compound & system & theory & remark & O 1s binding energy shift without final-state effects, relative to the O average in the defect-free film [eV] & initial-state O 1s core-level binding energy shift relative to the same atom in the defect-free structure [eV] \\
\hline
amorphous InGaZnO4 of low density (5.53 g/cm³) & O atom (bonded to 2 In and 2 Zn; 2.58 Å from the defect) at an O vacancy holding two H (charge 0; as two H on metals; the missing O was bonded to 2 In and 2 Zn; nearest metals In at 2.0 Å, Zn at 2.2 Å, In at 2.3 Å, Zn at 2.5 Å and Zn at 3.5 Å) & DFT (r2SCAN) & not checked against measurements; a learned potential made the glass; with the core hole its sign may differ & -0.11 & -0.01 \\
amorphous indium gallium oxide with an atomic In:Ga ratio of 1:1 & O atom (bonded to 2 Ga; 2.83 Å from the defect) at interstitial H (charge -1; as a hydroxyl; nearest metals Ga at 2.3 Å, In at 2.5 Å, In at 2.8 Å, In at 3.1 Å and In at 3.4 Å) & DFT (r2SCAN) & not checked against measurements; a learned potential made the glass; metals trap two of the electrons, and in HSE06 such forms are almost never as stable as charge +1; includes a lasting rearrangement of the glass; without the cell's charged background, about 0.2 eV higher per unit of positive charge; with the core hole its sign may differ & -0.16 & 0.15 \\